Computed values

PBEsol on HSE06 geometries predicts that Cu on Ga's site with added H (charge 0; spin moment 1 μB; 3.6 Å into the amorphous InGaZnO4 from the interface; nearest its centre are O at 1.1 Å, O at 1.8 Å and Ga at 2.0 Å) in a stack of a-SiO2 on a-InGaZnO4 (model 2) (remark: atoms' shifts narrowly missed their lab check; one small model of the interface; a lower structure may be missing) has a defect-induced O 1s BE shift in the initial-state approximation (one atom, 1.1 Å from the defect center) of 1.43 eV, a defect-induced O 1s BE shift in the initial-state approximation (one atom, 1.8 Å from the defect center) of 0.50 eV, a defect-induced Ga 2p BE shift in the initial-state approximation (one atom, 2.0 Å from the defect center) of 0.29 eV, a defect-induced O 1s BE shift in the initial-state approximation (one atom, 2.2 Å from the defect center) of 0.62 eV, a defect-induced In 3d BE shift in the initial-state approximation (one atom, 2.2 Å from the defect center) of 0.23 eV and a defect-induced Zn 2p BE shift in the initial-state approximation (one atom, 2.2 Å from the defect center) of 0.38 eV.
PBEsol on HSE06 geometries gives interstitial H (charge -1; 1.5 Å into the amorphous SiO2 from the interface; nearest its centre are H at 0.0 Å, Si at 1.5 Å and O at 2.4 Å) in a stack of amorphous HfO2 on amorphous SiO2 (remark: atoms' shifts narrowly missed their lab check; one small model of the interface) a defect-induced initial-state O 1s binding-energy shift for one atom 2.6 Å from the defect center (higher-valued of 2 site types at that distance) of 0.18 eV, a defect-induced O 1s XPS binding energy shift in the initial-state approximation for the one atom of the lower-valued of 2 types located 2.7 Å from the center of the defect of -0.49 eV, a defect-induced initial-state O 1s binding-energy shift for one atom 2.7 Å from the defect center (higher-valued of 2 site types at that distance) of -0.20 eV, a defect-induced Si 2p BE shift in the initial-state approximation (one atom, 2.9 Å from the defect center) of -0.37 eV, a defect-induced O 1s BE shift in the initial-state approximation (one atom, 3.0 Å from the defect center) of -0.24 eV and a defect-induced O 1s BE shift in the initial-state approximation (one atom, 3.3 Å from the defect center) of -0.12 eV.
PBEsol on HSE06 geometries gives an O vacancy (charge 0; 5.8 Å into the amorphous SiO2 from the interface; nearest its centre are Si at 1.2 Å, Si at 1.3 Å and O at 2.1 Å) in a stack of orthorhombic Hf0.5Zr0.5O2(100) on amorphous SiO2 (remark: atoms' shifts narrowly missed their lab check; one small model of the interface; the alloy is an ordered stand-in) a defect-induced initial-state O 1s binding-energy shift averaged over 2 atoms 2.6 Å from the defect center of -0.08 eV, a defect-induced Si 2p BE shift in the initial-state approximation (one atom, 3.0 Å from the defect center) of 0.00 eV, a defect-induced O 1s BE shift in the initial-state approximation (one atom, 3.0 Å from the defect center) of 0.03 eV, a defect-induced O 1s BE shift in the initial-state approximation (one atom, 3.6 Å from the defect center) of -0.04 eV, a defect-induced Si 2p BE shift in the initial-state approximation (one atom, 3.7 Å from the defect center) of 0.11 eV and an initial-state ΔBE(Si 2p) due to the defect (single atom, 3rd highest ΔBE of 3 site types 3.8 Å from defect center) of -0.10 eV.
PBEsol on HSE06 geometries gives a Si dangling bond (backed by two O and one Si) with added O (charge -1; 1.8 Å into the amorphous SiO2 from the interface; nearest its centre are O at 0.8 Å, Si at 0.8 Å and O at 2.0 Å) in a stack of SiO2 on Si(110) (remark: atoms' shifts narrowly missed their lab check; one small model of the interface) a defect-induced initial-state O 1s binding-energy shift for one atom 3.2 Å from the defect center (higher-valued of 2 site types at that distance) of -0.68 eV, an initial-state ΔBE(O 1s) due to the defect (single atom, 3rd highest ΔBE of 3 site types 3.4 Å from defect center) of -0.79 eV, a change in O 1s binding energy on introducing the defect (initial-state model, single-atom value, 2nd highest among 3 kinds of site 3.4 Å from the defect centre) of -0.22 eV, a defect-induced chemical shift of the oxygen 1s binding energy (initial state, one atom, highest value among 3 environments at 3.4 Å from the defect centre) of -0.14 eV, a defect-induced initial-state Si 2p binding-energy shift averaged over 2 atoms 3.5 Å from the defect center of -0.10 eV and a defect-induced Si 2p BE shift in the initial-state approximation (one atom, 3.6 Å from the defect center) of -0.07 eV.